Calculated properties

DFT-r2SCAN gives the YRh5–H-terminated diamond(111) interface an interface energy of 0.19 J/m².